Simulation summary

When a Cl atom (in Cl4Mo; bonded to Mo, and to Ir of the surface; Cl-Mo 2.50 Å, Cl-surface Ir 2.40 Å; one of 2 alike) of reacted MoCl5 (split into Cl4Mo (on Ir and O) and Cl (on Ir)) on (111) surface of iridium with 25% of its fcc hollows occupied by oxygen in a 2×2 superstructure (coverage 0.98 per nm²) is calculated with PBEsol ΔSCF on r²SCAN+rVV10 geometries (remark: its lab check passed, but had no case like this; other products may be lower), the core-level Cl 2p3/2 binding energy (from the Fermi level, calibrated to one measured line) is 198.24 eV.
When F on O's site next to Hf on Al's site in θ-Al2O3 (C2/m) (in its lowest form at each charge) is calculated with HSE06 (remark: not checked against measurements), the relaxation volume (charge 0) is 13.5 Å³, the slope of the formation energy with tensile biaxial strain in the (001) plane (charge 0) is -285 meV/% and the slope of the formation energy with tensile strain under uniaxial stress along [100] (charge 0) is -100 meV/%.
When Mn in bcc Mo (at the Σ13 (431)[1̄11] STGB) (substituting for Mo, 3.95 solute atoms per nm²) is calculated with r²SCAN (remark: the functionals differ on the solute's moment), the magnetic moment of the Mn solute is 2.22 μB.
When Mg_4 on clean tetragonal W₂N(001) (β-Mo₂N structure) (lowest form found, unreacted with the surface) is calculated with PBEsol (remark: the same calculation in r2SCAN+rVV10 missed its lab check; a larger cell may hold a lower, longer shape; the surface is metastable, as it has a lower form), the binding energy per atom against isolated adatoms (positive if bound) is 0.27 eV, the energy to detach one atom as an isolated adatom is 0.50 eV, the energy per atom relative to the bulk metal is -0.64 eV, the binding energy per atom against free atoms (positive if bound) is 2.36 eV and the energy to split into adsorbed clusters of 2 and 2 atoms is 0.70 eV.
We ran HSE06 on r²SCAN geometries on an O atom (bonded to 3 In and 1 Zn; 3.29 Å from the defect) at an O vacancy with one H 2.5 Å away (charge -1; as H on metal; the missing O was bonded to 4 In; the metals nearest to the vacant site are In at 1.9 Å, In at 2.0 Å, In at 2.0 Å, In at 2.4 Å and In at 3.7 Å) in amorphous In-Ga-Zn oxide (In:Ga:Zn = 4:1:1) (remark: such values missed their lab check; a learned potential made the glass; the structure isn't a minimum in HSE06; it may ionize in a larger cell; metals trap two of the electrons, and in HSE06 such forms are almost never as stable as charge +1; includes a lasting rearrangement of the glass) and found that its quadrupole coupling C_Q of ¹⁷O is 3.10 MHz.
We ran harmonic transition-state theory on optB88-vdW//rev-vdW-DF2 on the reaction H2* → 2 H* on Ru(0001) precovered with 3.1 Me-amd per nm² (1.59 nm² cell, Me-amd: N,N'-dimethylacetamidinate) (remark: the same calculation in rev-vdW-DF2 missed its lab check on clean surfaces' barriers; no saddle was found on the path) and found that its log10 of the backward rate constant in s⁻¹ (300 °C, per site at unit coverages) is 6.4 and its log10 of the reaction probability per collision from the gas (300 °C, if the layer doesn't block it) is -0.2.
When an O atom (bonded to 3 In and 1 Ga; 3.84 Å from the defect) at an O vacancy holding two H (charge +2; as one H on metal and a hydroxyl; the missing O was bonded to 4 In; nearest metals In at 2.1 Å, In at 2.2 Å, In at 2.5 Å, In at 2.6 Å and Ga at 3.6 Å) in amorphous In-Ga mixed oxide with a molar In-to-Ga ratio of 2:1 is calculated with HSE06 on r²SCAN geometries (remark: such values missed their lab check; a learned potential made the glass), the quadrupole coupling C_Q of ¹⁷O is 2.48 MHz.
We ran PBEsol on the band of the Si-O stretch of OH bonded to Si (mixed with the motion of the slab's own bonds; 2 modes per cell) at the reacting site after the step O-HfI3* + H2O → O-HfI2(OH)* + HI (earlier: HfI4 binds at O-H and loses I as HI) on OH-terminated α-cristobalite SiO₂(101) with 4.9 single Si-OH groups per nm² (1.6 nm² cell) (remark: such values missed their lab check in r2SCAN+rVV10; the product may have lower forms) and found that its harmonic wavenumber (intensity-weighted mean) is 975 cm-1.
When a Ga atom (neighbours O at 1.84, 1.89 and 1.90 Å; H at 1.53 Å; nearest metal Zn at 2.83 Å; 1.53 Å from the defect) at an O vacancy holding one H (charge +1; as H on metal; the missing O was bonded to 3 Ga; nearest metals Ga at 1.7 Å, Ga at 2.7 Å, Ga at 2.8 Å, Ga at 3.1 Å and Ga at 3.4 Å) in amorphous Ga-Zn mixed oxide with a molar Ga-to-Zn ratio of 5:1 is calculated with HSE06 on r²SCAN geometries (remark: such values missed their lab check; a learned potential made the glass), the quadrupole coupling C_Q of ⁷¹Ga is -30.5 MHz and the field-gradient asymmetry η is 0.46.
We ran HSE06 on Ga on the As sublattice near the interface of an In₀.₅Ga₀.₅As film pseudomorphic to InP(001) (6.7 Å into the In0.5Ga0.5As from interface 1, at a site bonded to 2 Ga + 2 In) (remark: one site in one model; this method missed its lab check) and found that its isotropic Ga-69 hyperfine coupling of the atom with the most spin (charge state -1) is -6.2 MHz.
When the band of the torsion of CH3 bonded to N (one mode per cell) at the reacting site after the step SiMe3* → SiMe2* + Me* (earlier: SiMe3(NMe2) dissociates at its bond to NMe2) on bare aluminum (111) substrate (1.1 nm² cell) is calculated with r²SCAN+rVV10 (remark: not checked against measurements; the product may have lower forms), the infrared intensity (per cell, field normal to the surface) is 0.2 km/mol.
When the (Ge_Si + Te_Si) complex in diamond cubic elemental silicon (Fd3̄m, no. 227) (net spin 1 μB at charge +1 and 0 μB at charge 0) is calculated with HSE06 (remark: depends on the cell's size; such barriers missed their lab check, and real ones can be far lower), the Marcus capture barrier (electron capture at charge +1) is 0.19 eV.